Calculated properties

Task: estimate the r2SCAN+rVV10 result for Y6CN2 [C2/m].
Answer: magnetic moment per atom 0.0 Bohr magnetons per atom

Task: estimate the r2SCAN with HSE06 band edges result for C incorporated on the P sublattice in calcium monophosphide (CaP) [#189] (site 2e at 0 0 0.3).
Answer: ZPL (h⁺ capture at q = -1) 0.79 eV, Franck–Condon shift for hole capture at charge -1 0.34 eV, average phonon energy for hole capture in charge state -1 39 meV, lower bound on the Huang–Rhys factor S for hole capture in charge state -1 8.6, ΔE_b (classical, nonradiative hole capture, q = -1) 0.15 eV and peak photon energy emitted if hole capture by the -1 charge state is radiative 0.46 eV